Computed values

TiTcP (No. 62)
functional: GGA-PBE
density: 6.89 g/cm³
energy above competing phases: 81 meV/atom
cohesive energy: 6.15 eV/atom
states at Fermi level: 0.63 per eV per atom

TmOBr (No. 129)
functional: vdW-DF-cx
volume: 19.4 Å³/atom

ThRhPd2 (No. 123)
functional: r2SCAN meta-GGA
energy of formation: -0.92 eV/atom

Rb2HfF6 (P-3m1)
functional: r2SCAN meta-GGA
density: 4.99 g/cm³
energy above competing phases: -21 meV/atom
cohesive energy: 5.16 eV/atom

LiAuF4 (No. 84)
functional: r2SCAN+rVV10
energy of formation: -1.87 eV/atom

TlAgS (Pnma)
functional: HSE06 hybrid DFT
calculated band gap: 1.10 eV

BaMgH4 (No. 63)
functional: a symmetry test for piezoelectricity
largest harvesting figure e31,f²/ε: 0.0 GPa
hydrostatic piezoelectric coefficient: 0.0 pC/N
largest piezoelectric shear coefficient: 0.0 pC/N
largest coupling of a shear thickness vibration: 0.0 %

LiSbTe2 (No. 166), temperature: 300
functional: self-consistent phonons (a learned potential corrected by PBEsol, on DFT's structure as the potential relaxed it when warm)
lowest static frequency in the superlattice at 300 K by SCPH in a potential corrected to PBEsol: 18 cm⁻¹
static frequency of the softest mode that doubles the cell at 300 K by SCPH in a potential corrected to PBEsol: 25 cm⁻¹
static frequency of the lowest optical mode at Γ at 300 K by SCPH in a potential corrected to PBEsol: 65 cm⁻¹
static frequency of the lowest optical mode at Γ, if it's polar, at 300 K by SCPH in a potential corrected to PBEsol: 65 cm⁻¹
anharmonicity σ at 300 K by SCPH as relaxed by a learned potential corrected to PBEsol: 0.37
volume at 300 K by SCPH in a potential corrected to PBEsol: 27.94 Å³ per atom

ThPd2Si2 (I4/mmm)
functional: GGA-PBEsol
bulk modulus: 161 GPa

CsSr2Nb3O10 (P4/mmm)
functional: HSE06 hybrid DFT
calculated least direct gap: 3.35 eV

Ce3Te4 (I-43d)
functional: a learned potential, quasi-harmonic to first order, on a structure that the potential relaxed and DFT didn't
thermal expansion along c at 300 K by a learned potential: 14.4 10⁻⁶/K

YPt2Sn (No. 194)
functional: r2SCAN meta-GGA
width of the hyperbolic range of photon energy: 0.00 eV
chroma C*: 13
lightness L*: 71
redness a*: 8
yellowness b*: 10
least plasma energy over polarisations: 3.13 eV

Bi2PoSe2 (No. 166)
functional: r2SCAN+rVV10
density: 8.23 g/cm³
energy above competing phases: 77 meV/atom
cohesive energy: 2.87 eV/atom

PbIn2S4 (No. 62), temperature: 300
functional: r2SCAN+rVV10
lattice thermal conductivity in its best direction at 300 K by the Boltzmann equation in r2SCAN: 1.04 W/(m K)
mean lattice thermal conductivity with one isotope of each element at 300 K by the Boltzmann equation in r2SCAN: 0.74 W/(m K)
share of the heat-carrying phonons' scattering that is by four-phonon collisions at 300 K by the Boltzmann equation in r2SCAN: 18 %
free path beyond which half of the heat is carried at 300 K by the Boltzmann equation in r2SCAN: 2.7 nm

BaNdInO4 (No. 63)
functional: r2SCAN meta-GGA
shear modulus: 55.7 GPa
Young's modulus: 145 GPa

SrCuSF (No. 67)
functional: GGA-PBE
net moment: 0.00 μB/atom